GaP(110) on ZnAl2O4(110) was studied in r2SCAN+rVV10, where its separation work equals 1.23 J/m^2, its minimum interfacial distance equals 1.92 Å and its interface dipole potential step ΔV equals 0.30 eV.
Within r2SCAN+rVV10, Pt(111) on top of Sr-terminated SrZrO3(010) (remark: this method failed a lab check: a work of adhesion's change between two substrates) is found to have an ideal work of separation (W_sep) of 1.11 J/m^2, a W_ad (capped at 2γ_metal) of 1.11 J/m^2 and a wetting angle of 118 °.
Within r2SCAN+rVV10, R-3 BiI3(01-12) on P21/m Bi2In4S9(100) is found to have a separation work of 0.15 J/m^2, a minimum interfacial distance of 2.91 Å and an interface dipole potential step ΔV of -0.20 eV.
Within r2SCAN+rVV10, HfN(100) on TiB(210) is found to have a separation work of 3.92 J/m^2, a minimum interfacial distance of 2.30 Å and a contact potential difference Φ(HfN) − Φ(TiB) of -1.92 eV.
Within r2SCAN+rVV10, RbAgO(110) on triclinic HfZrO4(001) [baddeleyite (001)] is found to have a separation work of 0.74 J/m^2, a minimum interfacial distance of 2.11 Å and an interface dipole potential step ΔV of -3.71 eV.
CoPt(100) on Y4C5(110) was studied in r2SCAN+rVV10, where its separation work equals 3.14 J/m^2, its minimum interfacial distance equals 2.14 Å and its contact potential difference Φ(CoPt) − Φ(Y4C5) equals 1.06 eV.
Ibam Na3AgO2(001) on I4mm BaSrTi2O6(110) [perovskite (100)] was studied in r2SCAN+rVV10, where its separation work equals 1.93 J/m^2, its minimum interfacial distance equals 2.01 Å and its interface dipole potential step ΔV equals -4.28 eV.
Within r2SCAN+rVV10, Zr5Te4(110) on KH(100) (remark: this method failed a lab check: work of separation) is found to have a separation work of 0.67 J/m^2.
Within r2SCAN+rVV10, SnSb2Te4(0001) on hexagonal CdSe(0001)A is found to have a separation work of 0.35 J/m^2, a minimum interfacial distance of 3.19 Å and an interface dipole potential step ΔV of -0.49 eV.
Within r2SCAN+rVV10, I4/m Ti5Se4(110) on I-43d Y2C3(110) is found to have a separation work of 1.37 J/m^2, a minimum interfacial distance of 1.97 Å and a contact potential difference Φ(Ti5Se4) − Φ(Y2C3) of 0.59 eV.
Within r2SCAN+rVV10, Hf3AlN(010) on Ca4As2O(001) (remark: this method failed a lab check: work of separation) is found to have a separation work of 1.87 J/m^2.
Within r2SCAN+rVV10, Pm-3n Nb3Ge(111) on Pnma TiSi(001) is found to have a separation work of 3.80 J/m^2, a minimum interfacial distance of 2.52 Å and a contact potential difference Φ(Nb3Ge) − Φ(TiSi) of -0.29 eV.